First-principles data

BN (Fm-3m) by LDA (VWN) (remark: doubtful: it includes the strain energy of another functional's geometry) -> energy relative to the P63/mmc structure 1652 meV/atom